DFT results

At the DFT-PBEsol level, randomly placed Ni vacancies in NiSi2 [Fm-3m] (5.8 per 100 lattice sites, or 17% of the Ni sites) shows a calculated density of 4.56 g/cm^3 and a volumetric strain with respect to the ideal crystal with an equal number of sites (error bar of at least 0.5 percentage points) of -2.8 %.